Within PBE, NaKO in F-43m, #216 is found to have an arithmetic mean of the Voigt and Reuss shear moduli of 8.63 GPa, a modulus of elasticity (Hill average) of 23.95 GPa, a stiffness matrix element C11 of 76.83 GPa, a stiffness matrix element C12 of 14.92 GPa and a stiffness matrix element C44 of 2.23 GPa.
Within PBE+D3(BJ), In₂O₂Te in I4/mmm, #139 is found to have a D(E) averaged from about 0.2 eV below to about 0.2 eV above E_F of 0.205 states/eV per atom.
Within PET-MAD-S 1.6+D3(BJ) (machine-learned potential), Be₂LaN₂Cl in P-6m2, #187 (remark: without LO-TO splitting) is found to have a highest phonon wavenumber at q = 0 (without LO–TO splitting) of 794 1/cm.
Within LDA, CaMgAsCl in Pmm2, #25 is found to have a V/N of 22.5 Å^3/atom.